Computed values

Within r2SCAN meta-GGA, Si-site Al impurity at the 30-degree Shockley partial dislocation in cubic Si (Fd-3m) (Burgers vector 1/6⟨112⟩, line along ⟨110⟩, glide plane (111), core structure: glide set, with its core atoms paired along the line, one defect per 15.4 Å of line) is found to have a distance between aluminum and its closest atom in the bulk, charge -1 of 2.41 Å and a net charge on the aluminum atom from Löwdin population analysis, for the bulk defect with total charge -1 of 0.04 e.

Within r2SCAN meta-GGA, an extra Al atom in amorphous CaMgSi2O6 (charge +2, mean over cells' lowest sites) (remark: this method missed its lab check; a learned potential made the glass; charge or spin leaves the guest in some cells) is found to have a distance between Al and the closest atom of 1.75 Å.

Within r2SCAN meta-GGA, an additional Al atom in phosphosilicate glass (PSG) containing one P atom for every eight Si atoms (charge 0, mean over cells' lowest sites) (remark: this method missed its lab check; the glass is a bond-switching model; charge or spin leaves the guest in some cells) is found to have a distance between Al and the closest atom of 1.70 Å.

Within r2SCAN meta-GGA, an additional Al atom dissolved in a-SiC:H (42% H) (charge +1, mean over cells' lowest sites) (remark: this method missed its lab check; the glass is a bond-switching model) is found to have a distance between Al and the closest atom of 1.60 Å.

Within r2SCAN meta-GGA, borosilicate glass (4 B : 15 Si) with a single Al interstitial (charge 0, mean over cells' lowest sites) (remark: this method missed its lab check; the glass is a bond-switching model) is found to have a distance between Al and the closest atom of 1.70 Å.

an extra Al atom in amorphous Na2Si2O5 (charge +3, mean over cells' lowest sites) was studied in r2SCAN meta-GGA (remark: this method missed its lab check; a learned potential made the glass), where its distance between Al and the closest atom equals 1.73 Å.

Within DFT (PBEsol), substitutional Al (Ir site) at the 1/2⟨110⟩ dislocation of edge character in cubic Ir (Fm-3m) (Burgers vector 1/2⟨110⟩, line along ⟨112⟩, glide plane (111), one defect per 9.4 Å of line) is found to have a shortest interatomic distance to Al in the bulk crystal of 2.7 Å and a Löwdin charge of Al in the bulk of -0.54 e.

Interstitial Al at the core of the basal 90° Shockley partial dislocation with Si core atoms in hexagonal CSi (P63mc) (4H polytype, Burgers vector 1/3⟨1-100⟩, line along ⟨11-20⟩, glide plane (0001), core structure: glide set, with the double-period reconstruction, one defect per 12.3 Å of line) was studied in r2SCAN meta-GGA, where its nearest-neighbor distance of Al at the dislocation core, charge state +1 equals 1.93 Å, its q_Löwdin(Al) at the dislocation core, defect charge q = +1 equals 0.84 e, its core-centre distance of the minimum-energy site, charge +1 equals 2.3 Å and its ΔV/V (Voronoi) of its most favorable site in the clean core (q = +1) equals 5.9 %.

Within r2SCAN meta-GGA, interstitially incorporated Al in amorphous Si4O5N2 (charge +1, mean over cells' lowest sites) (remark: this method missed its lab check; a learned potential made the glass) is found to have a distance between Al and the closest atom of 1.77 Å.

one additional Al atom in normal-density a-SiO2 (bond-switching model) (charge 0, mean over cells' lowest sites) was studied in r2SCAN meta-GGA (remark: this method missed its lab check; the glass is a bond-switching model), where its distance between Al and the closest atom equals 1.71 Å.

an interstitial Al atom in Si-rich hydrogenated amorphous silicon nitride (a-SiN:H) containing 13 at.% H (charge +3, mean over cells' lowest sites) was studied in r2SCAN meta-GGA (remark: this method missed its lab check; the glass is a bond-switching model), where its distance between Al and the closest atom equals 1.65 Å.

Within r2SCAN meta-GGA, an extra Al atom in amorphous AlN (charge 0, mean over cells' lowest sites) (remark: this method missed its lab check; a learned potential made the glass; charge or spin leaves the guest in some cells) is found to have a distance between Al and the closest atom of 1.84 Å.

an extra aluminum atom in fluorosilicate glass (SiOF) with F content of 7% (charge 0, mean over cells' lowest sites) was studied in r2SCAN meta-GGA (remark: this method missed its lab check; the glass is a bond-switching model), where its distance between Al and the closest atom equals 1.68 Å.

an extra Al atom in organosilicate glass (SiCOH) with two methyl groups to three Si (charge 0, mean over cells' lowest sites) was studied in r2SCAN meta-GGA (remark: this method missed its lab check; the glass is a bond-switching model), where its distance between Al and the closest atom equals 1.62 Å.

interstitially incorporated Al in amorphous Sc2O3 (charge +1, mean over cells' lowest sites) was studied in r2SCAN meta-GGA (remark: this method missed its lab check; a learned potential made the glass; charge or spin leaves the guest in some cells), where its distance between Al and the closest atom equals 1.76 Å.

Within r2SCAN meta-GGA, Al substituting for Ga at a mixed (a+c) threading dislocation in hexagonal GaN (P63mc) (Burgers vector 1/3⟨11-23⟩, line along [0001], glide plane (1-100), lowest core structure found, one defect per 10.4 Å of line) is found to have a distance between aluminum and its closest atom in the bulk, charge 0 of 1.89 Å, a net charge on the aluminum atom from Löwdin population analysis, for the bulk defect with total charge 0 of 1.11 e and a bulk defect relaxation volume (q = 0) of -2.0 Å3.

Within r2SCAN meta-GGA, interstitially incorporated Al in amorphous Al2SiO5 (charge 0, mean over cells' lowest sites) (remark: this method missed its lab check; a learned potential made the glass) is found to have a distance between Al and the closest atom of 1.81 Å.

an extra Al atom in organosilicate glass (SiCOH) with one methyl group to three Si (charge +1, mean over cells' lowest sites) was studied in r2SCAN meta-GGA (remark: this method missed its lab check; the glass is a bond-switching model), where its distance between Al and the closest atom equals 1.66 Å.

Within r2SCAN meta-GGA, interstitially incorporated Al in amorphous MgAl2O4 (charge +3, mean over cells' lowest sites) (remark: this method missed its lab check; a learned potential made the glass) is found to have a distance between Al and the closest atom of 1.76 Å.

Within r2SCAN meta-GGA, interstitially incorporated Al in amorphous Nb2O5 (charge +3, mean over cells' lowest sites) (remark: this method missed its lab check; a learned potential made the glass) is found to have a distance between Al and the closest atom of 1.75 Å.

Within DFT (PBEsol), Al on Ru's site at the prismatic ⟨a⟩ edge dislocation in Ru (P63/mmc) (Burgers vector 1/3⟨11-20⟩, line along [0001], glide plane (1-100), one defect per 8.5 Å of line) is found to have a shortest interatomic distance to Al in the bulk crystal of 2.65 Å and a Löwdin charge of Al in the bulk of -0.51 e.

interstitially incorporated Al in amorphous Y2O3 (charge +1, mean over cells' lowest sites) was studied in r2SCAN meta-GGA (remark: this method missed its lab check; a learned potential made the glass; charge or spin leaves the guest in some cells), where its distance between Al and the closest atom equals 1.77 Å.